Calculated properties

wurtzite GaN (P63mc), Os on Ga's site, charge +2, spin 1/2, about Cs symmetry, nucleus: Os with 4 N at 1.88 to 1.96 Å, part of the defect and with the most spin
functional: PBEsol on HSE06 geometries
remark: transition-metal guests' couplings missed their lab check; much of the isotropic part may be the PAW potential's error; the PAW potential made test molecules' isotropic parts too large; the orbital term is left out, and may be large; the isotropic part lacks core polarization
A$_{iso}$(¹⁸⁹Os): -142 MHz

m-HfO$_{2}$, substitutional Os impurity at the Hf site, charge +2, spin 1, about C1 symmetry, nucleus: Os with 7 O at 1.88 to 2.09 Å, part of the defect and with the most spin
functional: PBEsol on HSE06 geometries
remark: transition-metal guests' couplings missed their lab check; much of the isotropic part may be the PAW potential's error; the PAW potential made test molecules' isotropic parts too large; the orbital term is left out, and may be large; the isotropic part lacks core polarization
A$_{iso}$(¹⁸⁹Os): -190 MHz